Computed values

[r²SCAN+rVV10] clean Cu(111), HfCl4 adsorbed on a full inhibitor layer of isopropanol (bound by iPrOH → C3H7O* + ½ H2; 3.4 per nm²), 1.48 nm² periodic slab model (remark: the adsorbed precursor has a lower state, perhaps behind a barrier): shortest distance from the molecule's Cl to the surface's Cu = 3.29 angstrom, vertical position of the precursor's Hf atom relative to the topmost non-hydrogen atom of the unperturbed layer, positive above = 2.1 angstrom, net QTAIM (Bader) charge of the adsorbed species = -0.03 e